Computed values

When gaseous WO2 is calculated with PBE0-D3(BJ), the energy of the triplet relative to the broken-symmetry singlet is 12.4 kJ/mol.
When gaseous TaCl3 is calculated with ωB97M-V//PBE0-D3(BJ) (remark: spin-contaminated; a ground state's spin is unsure), the energy of the triplet relative to the broken-symmetry singlet is 8.2 kJ/mol.